Computed values

crystal & symmetry & case & functional & remark & result \\
\hline
MnPt8 & I4/mmm & +2.25% shear strain between [100] and [001] & PBEsol+DMFT & - & maximum dynamically screened moment of a d shell in the paramagnetic state 3.969 μB; largest instantaneous d-shell magnetic moment 4.074 μB \\
Na2GaI3 & Immm & - & WC & - & theoretical bandgap 2.35 eV \\
TaNbRu4Pt2 & I4/mmm & - & PBEsol & - & E_f -0.44 eV/atom \\
Fr2CuAgTiSe4 & C222 & lattice fixed to that of Fr2CuAgTiTe4 & HSE06 & without LO-TO splitting & ω_max(Γ) 323 cm⁻¹ \\
ZrTiSi2 & Pmn2_1 & - & PBEsol & - & ρ(300 K) 21.2 μΩ·cm \\
CoBi2O6 & P-31m & +2.4% uniaxial strain along [0001] & HSE06 & - & volume 12.9 Å^3/atom \\
SnHf4O9 & C2 & - & r2SCAN & - & ρ 7.253 g/cm3; ⟨dNN⟩ 1.986 Å; lattice parameter along the a axis 8.127 Å; b 11.83 Å; cell length c 5.399 Å; conventional-cell β 120.5 deg \\
Sc4HfCu & P4/mmm & - & rev-vdW-DF2 & - & electronic density of states near the Fermi level (within about 0.2 eV) 1.322 states/eV per atom \\
Cu5Ge & Cmmm & - & PBEsol & - & electronic density of states near the Fermi level (within about 0.2 eV) 0.307 states/eV per atom; G_VRH 49.90 GPa; isotropic Young's modulus in the Voigt–Reuss–Hill (VRH) scheme 135.3 GPa; ν (Hill average) 0.356; longitudinal sound speed in the polycrystalline material 4.952 km s⁻¹; vt (polycrystal) 2.344 km s⁻¹ \\
strontium metavanadate & C2/m & - & AM05 & doubtful & electron effective mass 2.15 m₀ \\
Li3TlI4 & Cmmm & - & r2SCAN+D3(BJ) & - & electron effective mass 0.36 m₀ \\
Ge4AsP3Se4 & P1 & - & LDA & - & theoretical bandgap 0.24 eV \\
Al2NP & P-4m2 & -0.8% uniaxial strain along [100] & LDA & doubtful: the average over energy may be far from the value at the Fermi level itself, and can even change the other way & electronic density of states near the Fermi level (within about 0.2 eV) 0.137 states/eV per atom \\
CdAu2Al & P4/mmm & - & HSE06 & - & E_f -0.21 eV/atom \\
MgZnO2 & I4_1/amd & -2.25% isotropic strain within the (001) plane & G0W0+BSE & - & RI at 589 nm (incl. excitons) 1.931 \\
CaEr2S3 & P-3m1 & - & PET-OMat-S (machine-learned potential) & without LO-TO splitting & ω_max(Γ) 302 cm⁻¹ \\